Calculations on an O atom (neighbours Ga at 1.84 Å (which has 4 O), Ga at 1.89 Å (4 O), Zn at 2.01 Å (5 O); 2.53 Å from the defect) at an O vacancy holding one H (charge -1; as H on metal; the missing O was bonded to 2 In and 1 Ga; nearest metals In at 1.6 Å, In at 2.0 Å, In at 2.9 Å, In at 3.5 Å and Ga at 3.5 Å) in amorphous InGaZnO4 of low density (5.24 g/cm³) with r²SCAN (remark: such values missed their lab check; a learned potential made the glass; metals trap two of the electrons, and in HSE06 such forms are almost never as stable as charge +1) yield a quadrupole coupling C_Q of ¹⁷O of 4.70 MHz and a field-gradient asymmetry η of 0.42.